Computed values

According to r2SCAN+rVV10, C5OsSe5 (space group C2/c, #15) has an average Os-site bond length (5 nearest neighbors) of 1.927 angstrom.